- intermetallic VWRh4 (#10): GGA-PBEsol (remark: doubtful: it relaxed to a cell whose proportions differ from the given one's by over 8%) density of states within about 0.4 eV of the Fermi energy 0.945 states/eV per atom, ΔH_mix relative to WRh2 (I4/mmm) and VRh2 (I4/mmm) 1.251 meV atom⁻¹
- PdRh2Se4 (palladium rhodium selenide) (#141): HSE06 density of states within about 0.4 eV of the Fermi energy 0.387 states/eV per atom
- KLaYMnO5 (Imm2): r2SCAN-L density of states within about 0.4 eV of the Fermi energy 0.177 states/eV per atom, spin polarization near the Fermi level 99.83 %, largest local magnetic moment (spin contribution) 3.654 μB
- intermetallic Hf4CoAg (#123): r²SCAN density of states within about 0.4 eV of the Fermi energy 0.631 states/eV per atom, spin polarization near the Fermi level -3.45 %, largest local magnetic moment (spin contribution) 1.406 μB
- V4MnAl (P4/mmm), Ti substituting for V (next to 4 Al, 1 Mn and 9 V), 1 in 16: HSE06 density of states within about 0.4 eV of the Fermi energy 0.670 states/eV per atom
- W3SeS (#63): HSE06 density of states within about 0.4 eV of the Fermi energy 0.574 states/eV per atom
- intermetallic Mg2FeCo3 (#166), V_Fe^×, 24-atom cell: rev-vdW-DF2 density of states within about 0.4 eV of the Fermi energy 1.106 states/eV per atom, spin polarization near the Fermi level -51.02 %, M_tot per cell 22.83 μB, largest local magnetic moment (spin contribution) 2.392 μB
- intermetallic TiMo4 (#166), Sc_Ti, 1 in 7: r²SCAN density of states within about 0.4 eV of the Fermi energy 0.587 states/eV per atom